At the r2SCAN level, stannite-type Cu<sub>2</sub>FeGeS<sub>4</sub> shows a calculated band gap of 0.78 eV.
At the HSE06 level, CaGeN<sub>2</sub> (I-42d) shows a magnetic moment per atom of 0.00 Bohr magnetons per atom.
At the r2SCAN+U level, Mg3Ni4O8 (R-3m) shows an E<sub>f</sub> of -1.90 eV per atom.
At the r2SCAN level, CrTiP2N6 (C2/c) shows a calculated min. direct gap of 0.34 eV.